| compound | space group | system | theory | remark | result |
|---|---|---|---|---|---|
| Hf3NbPd2 | P4mm | - | DFT (r2SCAN) | - | DOS within ~0.2 eV of EF 0.602 states/eV per atom; directionally averaged bare plasma frequency 3.758 eV; unscreened plasma energy in the basal plane 4.041 eV; unscreened plasma frequency along c 3.118 eV; direction-averaged ρλ 16.75 10⁻¹⁶ Ω m²; (ρλ)_ab 14.99 10⁻¹⁶ Ω m² |
| LiNa2Sb | P63/mmc | - | DFT (r2SCAN) | - | electron band mass 0.16 mₑ |
| Co2N | Pnnm | - | hybrid DFT (HSE06) | - | lowest ω_opt(Γ) (< 0 if imaginary) 153.0 cm-1 |
| rock salt YS | - | - | mBEEF | - | DOS within ~0.4 eV of EF 0.434 states/eV per atom |
| W2ZrTa3 | P4/mmm | uniaxially strained by +2% along [001] | DFT (PBEsol) | - | volume per atom 18 Å3/atom |
| GaCuGe | F-43m | - | DFT-LDA | - | volume per atom 16 Å3/atom |
| InGa3PSb3 | P3m1 | - | DFT (PBEsol) | - | lowest ω_opt(Γ) (< 0 if imaginary) 29.65 cm-1 |
| BaLiSb | P-6m2 | using the LiBaAs cell parameters | GW (G₀W₀@PBE) | - | calculated bandgap energy 0.8 eV |
| Cs2RbRhF6 | R-3 | +0.75% shear strain between [11-20] and [0001] | DFT (r2SCAN) | doubtful: this method may have relaxed the cell to another structure than the given one | lowest ω_opt(Γ) (< 0 if imaginary) 27.99 cm-1; direction-averaged optical dielectric constant 2.410 |
| Mo6SnGe | Pm-3 | - | hybrid DFT (HSE06) | - | calculated bandgap energy 0.0 eV |
| RhRu | P-6m2 | - | DFT (r2SCAN) | - | volume per atom 14 Å3/atom |
| KSrTlCl6 | P312 | - | DFT (PBEsol) | - | volume per atom 33 Å3/atom |
| V2WTaS8 | P3m1 | - | vdW-DF-cx | - | DOS within ~0.4 eV of EF 0.427 states/eV per atom; DOS spin polarization near EF -15.30 %; max. atomic spin moment ms 0.839 μB |
| MgCdZn4S6 | Pmm2 | - | DFT (PBEsol) | - | electron band mass 0.18 mₑ |
| Tl2AgRhH6 | P-3m1 | - | DFT (PBEsol) | - | volume per atom 13 Å3/atom |
| InBPSb | Pmm2 | - | DFT (r2SCAN) | - | mass per unit volume 5.396 g/cm^3; average nearest-neighbor distance 2.337 angstrom; lattice constant a 3.236 angstrom; cell parameter along the b axis 3.512 angstrom; lattice constant c 15.07 angstrom; mean bond length between the B site and its 4 nearest neighbours 2.061 angstrom |
| Pt2Zr | Immm | - | DFT (PBEsol) | - | lowest ω_opt(Γ) (< 0 if imaginary) 86.92 cm-1 |
| InSc2YN4 | I4/mmm | +2% strain along the [110] axis, no transverse cell relaxation | TASK | - | calculated direct band gap 1.510 eV |
| Cd6Te3S2Se | Cm | - | hybrid DFT (HSE06) | - | mean S–neighbor distance (4 nearest neighbors) 2.583 angstrom; mean Te–neighbor distance (4 nearest neighbors) 2.829 angstrom |
| SnSi6C7 | R3m | - | DFT (r2SCAN) | - | lattice constant a 3.148 angstrom; lattice constant c 54.33 angstrom; mass per unit volume 3.966 g/cm^3; average nearest-neighbor distance 1.895 angstrom |
| In2Ba2O5 | P4/mmm | - | DFT (PBEsol) | doubtful | direction-averaged optical dielectric constant 5.316; orientationally averaged refractive index in the long-wavelength limit 2.306 |
| RuMoTi2 | P4/mmm | - | SevenNet-0 (machine-learned potential) | - | bulk modulus B 211 GPa |
| InAgAuSn | P42/mmc | - | hybrid DFT (HSE06) | - | DOS within ~0.2 eV of EF 0.343 states/eV per atom |
| Be2Zn4Se2TeS3 | Cm | - | DFT (r2SCAN) | - | formation energy per atom -0.9 eV per atom |
| Ti2Sn2Te3SSe4 | P1 | - | hybrid DFT (HSE06) | - | calculated bandgap energy 0.9 eV |
| L12 PtPd3 | Pm-3m | - | hybrid DFT (HSE06) | - | DOS within ~0.2 eV of EF 1.300 states/eV per atom; mean Fermi velocity ⟨vF⟩ 3.269 10⁵ m/s |
| Sn5Ni4Ge3 | P-43m | - | DFT (PBEsol) | - | highest phonon frequency at q = 0 for the cell used in the calculation 219.2 cm-1; E_mix (ref. NiSn2 and NiGe2, both Fm-3m) 38.15 meV atom⁻¹ |
| GeO2 | Pna21 | - | HISS | - | lowest ω_opt(Γ) (< 0 if imaginary) 89.02 cm-1 |
| Y2MgGeO6 | R-3 | - | BLYP | - | formation energy per atom -2.9 eV per atom |
| Zn2HgCdTeSe3 | Cm | - | MACE-MPA-0+D3(BJ) (machine-learned potential) | - | bulk modulus B 50 GPa |
| ScFrS2 | P63/mmc | - | DFT (r2SCAN) | - | electron band mass 0.55 mₑ |
| Ru4FeMnHf2 | I4/mmm | using the Ta2MnFeRu4 cell parameters | DFT (r2SCAN) | - | lowest ω_opt(Γ) (< 0 if imaginary) 97.06 cm-1 |